NiPb$_2$ in Pnnm, #58 by RPBE => near-Fermi-level density of states (DOS, window half-width ≈ 0.2 eV) 0.582 states/eV per atom
ZrSnSe$_4$, sheet by PW91+SOC => near-Fermi-level density of states (DOS, window half-width ≈ 0.2 eV) 0.199 states/eV per atom
TiTaGe$_2$ in Pmm2, #25 by PBEsol => near-Fermi-level density of states (DOS, window half-width ≈ 0.2 eV) 0.449 states/eV per atom, average v$_F$ 5.755 10⁵ m/s, VRH shear modulus G 68.33 GPa, Hill-averaged Young's modulus 179.4 GPa, Hill-averaged Poisson ratio 0.312, longitudinal sound speed in the polycrystalline material 5.093 km s⁻¹
Hg2AsBr in P3m1, on the lattice of Hg2AsCl by PBEsol => near-Fermi-level density of states (DOS, window half-width ≈ 0.2 eV) 0.260 states/eV per atom, average v$_F$ 7.041 10⁵ m/s
Co2NiSi6 in P-3m1, +5.4% shear strain between [1-100] and [11-20] by r2SCAN => near-Fermi-level density of states (DOS, window half-width ≈ 0.2 eV) 0.223 states/eV per atom
Si$_4$CGe$_3$ in Amm2, #38, uniaxial strain ε = +3% along [100] by vdW-DF-cx => near-Fermi-level density of states (DOS, window half-width ≈ 0.2 eV) 0.135 states/eV per atom
Mn$_3$Ni$_3$Ge$_2$ in Amm2, #38 by PBE => near-Fermi-level density of states (DOS, window half-width ≈ 0.2 eV) 0.928 states/eV per atom, spin polarization P close to the Fermi level -10.27 %, maximum local spin moment 2.241 μB
SnSi4C2Ge3 in Cm, +2% uniaxial strain along [001], other dimensions held by optB88-vdW => near-Fermi-level density of states (DOS, window half-width ≈ 0.2 eV) 0.053 states/eV per atom
GeSi$_2$C$_2$ in R3m, #160 by GFN1-xTB (tight binding) (remark: doubtful: it relaxed to a cell whose proportions differ from the given one's by over 8%) => near-Fermi-level density of states (DOS, window half-width ≈ 0.2 eV) 0.335 states/eV per atom
Al$_2$NBr in P-6m2, #187, in the Ga$_2$NBr lattice by rVV10 => near-Fermi-level density of states (DOS, window half-width ≈ 0.2 eV) 0.055 states/eV per atom
Ta in Im-3m by PBEsol+SOC => near-Fermi-level density of states (DOS, window half-width ≈ 0.2 eV) 1.360 states/eV per atom, average v$_F$ 5.951 10⁵ m/s
Ga$_2$AlPSb$_2$ in P3m1, #156, under biaxial strain of +1.5% in the (0001) plane by PBEsol => near-Fermi-level density of states (DOS, window half-width ≈ 0.2 eV) 0.056 states/eV per atom, total energy per atom referenced to zero strain 4.176 meV atom⁻¹, direction-averaged in-plane stress σ$_{ip}$ (positive for tension) 1.750 GPa
VPtTe4 in P2/m, -2% biaxial strain in the (001) plane by PBE+D3(BJ) => near-Fermi-level density of states (DOS, window half-width ≈ 0.2 eV) 0.534 states/eV per atom, spin polarization P close to the Fermi level 39.83 %, maximum local spin moment 1.601 μB, total energy per atom referenced to zero strain 4.107 meV atom⁻¹, direction-averaged in-plane stress σ$_{ip}$ (positive for tension) -1.354 GPa
CrFeCo$_2$N$_4$ in Cm, #8, under biaxial strain of -1.5% in the (001) plane by SCAN => near-Fermi-level density of states (DOS, window half-width ≈ 0.2 eV) 0.689 states/eV per atom
Nb$_4$TaC$_2$N$_3$ in P-6m2, #187 by PBE => near-Fermi-level density of states (DOS, window half-width ≈ 0.2 eV) 0.448 states/eV per atom
GaAl2 in I4/mmm by PBE+rVV10L => near-Fermi-level density of states (DOS, window half-width ≈ 0.2 eV) 0.412 states/eV per atom
CoCu$_3$Al$_5$ in P2/m, #10 by PW91 => near-Fermi-level density of states (DOS, window half-width ≈ 0.2 eV) 0.437 states/eV per atom, spin polarization P close to the Fermi level -12.46 %, maximum local spin moment 0.564 μB
KCu3VS4 in P-43m by SCAN => near-Fermi-level density of states (DOS, window half-width ≈ 0.2 eV) 0.430 states/eV per atom, spin polarization P close to the Fermi level 100 %, maximum local spin moment 1.034 μB
NiSi in Pmmn, +2.4% uniaxial strain along [010] by r2SCAN => near-Fermi-level density of states (DOS, window half-width ≈ 0.2 eV) 0.253 states/eV per atom, average v$_F$ 5.876 10⁵ m/s, total energy per atom referenced to zero strain 1.681 meV atom⁻¹, uniaxial normal stress (compression negative) 1.951 GPa
NiAs-type SnCu in P6$_3$/mmc, #194, uniaxial strain ε = +0.5% along [0001] by PBEsol => near-Fermi-level density of states (DOS, window half-width ≈ 0.2 eV) 0.315 states/eV per atom, average v$_F$ 11.26 10⁵ m/s, total energy per atom referenced to zero strain 0.255 meV atom⁻¹, uniaxial normal stress (compression negative) 0.785 GPa
CdInTeSe in P4/mmm, #123, uniaxial strain ε = +1.5% along [110] by PBEsol => near-Fermi-level density of states (DOS, window half-width ≈ 0.2 eV) 0.221 states/eV per atom, average v$_F$ 11.61 10⁵ m/s, total energy per atom referenced to zero strain 1.517 meV atom⁻¹, uniaxial normal stress (compression negative) 1.331 GPa
B2 AuZn in Pm-3m by PBEsol => near-Fermi-level density of states (DOS, window half-width ≈ 0.2 eV) 0.233 states/eV per atom
GaAlNSb in Pmm2, #25 by LDA => near-Fermi-level density of states (DOS, window half-width ≈ 0.2 eV) 0.307 states/eV per atom, average v$_F$ 7.538 10⁵ m/s
CsCl-type SiRu in Pm-3m, #221 by PBEsol => near-Fermi-level density of states (DOS, window half-width ≈ 0.2 eV) 0.144 states/eV per atom